crystal & symmetry & functional & theoretical max. energy gap near E$_F$ [eV] & theoretical E$_{LUMO}$ − E$_{HOMO}$ [eV] \\
\hline
Al6Ge5 & R-3c & PBE0 & 1.637 & 1.637 \\